Simulation summary

| Crystal | Case | Theory | Remark | Barrier to diffuse 10 Å from its lowest-energy site [eV] |
|---|---|---|---|---|
| Al interstitial in hydrogenated amorphous silicon (a-Si:H, 10 at.% H) | charge +1, mean over cells | r²SCAN | not checked against measurements; a learned potential made the glass; a saddle is unconfirmed; may be too low, as a lower state was found; a lower path may be missing | 1.82 |
| an extra Ga atom in amorphous SiBCN with 8% H | charge +1, mean over cells | r²SCAN | not checked against measurements; the glass is a bond-switching model; the guest binds to a flaw of the glass in some cells | 1.85 |
| an extra Ir atom in amorphous sp²-bonded BN | charge 0, mean over cells | r2SCAN+rVV10 on r2SCAN geometries | not checked against measurements; the glass is a bond-switching model; the guest binds to a flaw of the glass in some cells; the glass settles at the lowest site, which raises the barrier; a lower path may be missing | 2.92 |
| added Al atom in a-Y2Si2O7 | charge +3, mean over cells | HSE06 on r2SCAN geometries | not checked against measurements; a learned potential made the glass; a lower path may be missing | 3.41 |
| interstitial metal atom, Sc, in organosilicate low-k dielectric (SiCOH) with [CH3]/[Si] = 2/3 | charge +1, mean over cells | r²SCAN | not checked against measurements; the glass is a bond-switching model; charge or spin leaves the guest in some cells; an electronic state is unsure; a saddle is unconfirmed; a lower path may be missing | 4.12 |
| added Mo atom in a-TeO2 | charge 0, mean over cells | PBEsol on r2SCAN geometries | not checked against measurements; a learned potential made the glass; a saddle is unconfirmed; a lower path may be missing | 4.43 |
| an extra Mo atom in amorphous SiO2 of low density | charge +1, mean over cells | HSE06 on r2SCAN geometries | not checked against measurements; the glass is a bond-switching model | 0.66 |
| ordinary-density a-SiO2 from a bond-switching model, with one extra Ir atom | charge 0, mean over cells | PBEsol on r2SCAN geometries | not checked against measurements; the glass is a bond-switching model | 2.16 |